Simulation summary

* huntite-type YbAl$_3$(BO$_3$)$_4$: r²SCAN nearest neighbours (B–O) 1.37 Å, nearest neighbours (Al–O) 1.86 Å, nearest neighbours (Yb–O) 2.30 Å
* lead gold iodide (Pb$_2$AuI$_7$) (No. 2): r2SCAN+rVV10 nearest neighbours (Au–I) 2.66 Å, nearest neighbours (Pb–I) 3.14 Å
* Sr4ScMoO8 (P2/m): r2SCAN+U nearest neighbours (Mo–O) 1.93 Å, nearest neighbours (Sc–O) 2.06 Å, nearest neighbours (Sr–O) 2.39 Å
* A15 Ta$_3$Au: r²SCAN nearest neighbours (Ta–Ta) 2.61 Å, nearest neighbours (Ta–Au) 2.91 Å
* CuNiP$_2$O$_7$ (No. 5): r2SCAN+U nearest neighbours (P–O) 1.50 Å, nearest neighbours (Ni–O) 1.97 Å, nearest neighbours (Cu–O) 1.99 Å
* orthorhombic EuF$_3$: r²SCAN nearest neighbours (Eu–F) 2.34 Å
* delafossite PdRhO$_2$: r²SCAN nearest neighbours (Pd–O) 2.00 Å, nearest neighbours (Rh–O) 2.03 Å
* CaCrTeO6 (P-31c): r²SCAN nearest neighbours (Cr–O) 1.92 Å, nearest neighbours (Te–O) 1.93 Å, nearest neighbours (Ca–O) 2.39 Å
* AgPdTeO$_6$ (No. 163): r²SCAN nearest neighbours (Te–O) 1.94 Å, nearest neighbours (Pd–O) 1.99 Å, nearest neighbours (Ag–O) 2.29 Å
* BiIrO4 (C2/c): r²SCAN nearest neighbours (Ir–O) 1.94 Å, nearest neighbours (Bi–O) 2.16 Å
* orthorhombic perovskite NaUO$_3$: r2SCAN+U nearest neighbours (U–O) 2.15 Å, nearest neighbours (Na–O) 2.38 Å
* BaNi(SeO4)2 (R-3): r2SCAN+U nearest neighbours (Se–O) 1.65 Å, nearest neighbours (Ni–O) 2.07 Å, nearest neighbours (Ba–O) 2.92 Å
* petzite (Ag3AuTe2): r²SCAN nearest neighbours (Au–Te) 2.64 Å, nearest neighbours (Ag–Te) 2.96 Å
* MgSnAsP (No. 9): r2SCAN+rVV10 nearest neighbours (Sn–P) 2.52 Å, nearest neighbours (Mg–P) 2.54 Å, nearest neighbours (Sn–As) 2.60 Å
* B5Ba3O14PZn (Pmn21): r²SCAN nearest neighbours (B–O) 1.34 Å, nearest neighbours (P–O) 1.54 Å, nearest neighbours (Zn–O) 1.94 Å, nearest neighbours (Ba–O) 2.58 Å
* KCd(CO$_3$)F (No. 188): r²SCAN nearest neighbours (C–O) 1.29 Å, nearest neighbours (Cd–F) 2.23 Å, nearest neighbours (K–O) 2.83 Å
* Na$_2$Cu$_2$Si$_4$O$_{11}$ (No. 2): r²SCAN nearest neighbours (Si–O) 1.59 Å, nearest neighbours (Cu–O) 1.91 Å, nearest neighbours (Na–O) 2.29 Å
* Ga3AsTe2Se (Cm): r2SCAN+rVV10 nearest neighbours (Ga–Se) 2.34 Å, nearest neighbours (Ga–As) 2.44 Å, nearest neighbours (Ga–Te) 2.61 Å
* Sc$_2$SiO$_5$ (No. 141): r²SCAN nearest neighbours (Si–O) 1.64 Å, nearest neighbours (Sc–O) 2.11 Å
* Cu$_3$TaTe$_2$S$_2$ (No. 35): r²SCAN nearest neighbours (Ta–S) 2.30 Å, nearest neighbours (Cu–S) 2.35 Å, nearest neighbours (Cu–Te) 2.59 Å
* yttrium germanide (Y$_5$Ge$_4$) (No. 64): r²SCAN nearest neighbours (Ge–Ge) 2.78 Å, nearest neighbours (Y–Ge) 2.97 Å
* gallium selenide (Ga$_2$Se$_3$) (No. 109): r2SCAN+rVV10 nearest neighbours (Ga–Se) 2.36 Å
* Mo-Al compound MoAl$_{12}$ (No. 204): r²SCAN nearest neighbours (Mo–Al) 2.71 Å
* CdZnTeSe (No. 24): r2SCAN+rVV10 nearest neighbours (Zn–Se) 2.47 Å, nearest neighbours (Zn–Te) 2.62 Å, nearest neighbours (Cd–Se) 2.68 Å
* barium tantalum oxide (Ba$_4$Ta$_2$O$_9$) (No. 176): r²SCAN nearest neighbours (Ta–O) 1.89 Å, nearest neighbours (Ba–O) 2.63 Å
* CaGaO(BO$_3$) (No. 37): r²SCAN nearest neighbours (B–O) 1.36 Å, nearest neighbours (Ga–O) 1.81 Å, nearest neighbours (Ca–O) 2.31 Å
* chalcopyrite LiGaTe$_2$ (No. 122): r2SCAN+rVV10 nearest neighbours (Ga–Te) 2.62 Å, nearest neighbours (Li–Te) 2.74 Å
* strontium magnesium fluoride (Sr$_2$MgF$_6$) (No. 139): r²SCAN nearest neighbours (Mg–F) 1.93 Å, nearest neighbours (Sr–F) 2.44 Å
* hafnium cobalt arsenide (HfCoAs) (No. 62): r²SCAN nearest neighbours (Co–As) 2.37 Å, nearest neighbours (Hf–As) 2.70 Å
* calcium lead bromide (CaPb$_5$Br$_{12}$) (No. 12): r2SCAN+rVV10 nearest neighbours (Ca–Br) 2.90 Å, nearest neighbours (Pb–Br) 3.03 Å
* NiV4S8 (C2/m): r²SCAN nearest neighbours (V–S) 2.31 Å, nearest neighbours (Ni–S) 2.40 Å
* holmium copper phosphide (HoCuP$_2$) (No. 129): r²SCAN nearest neighbours (Cu–P) 2.38 Å, nearest neighbours (P–P) 2.61 Å, nearest neighbours (Ho–P) 2.84 Å